First-principles data

DFT-PBEsol gives hcp copper (+2.25% biaxial (10-10) strain at constant perpendicular cell length) a calculated Eg of 0.00 eV. Experimentally, unstrained Cu (phase not stated) has a band gap of 0 eV (a metal, no gap).

DFT-PBE predicts that β-silicon nitride in P63/m (uniaxially strained by +1.6% along [0001], zero transverse strain) has an effective mass of electrons of 0.50 m_e. When Si3N4 (amorphous) is measured, the electron mass is 0.5 m_e (film, approximate value).

PET-OMat-S (machine-learned potential) gives SnHg2 in Fm-3m a formation enthalpy of 0.04 eV atom⁻¹.

vdW-DF predicts that W3Ti2HfN6 in P3m1 ((0001) plane strained biaxially by -2%) has a calculated Eg of 0.00 eV.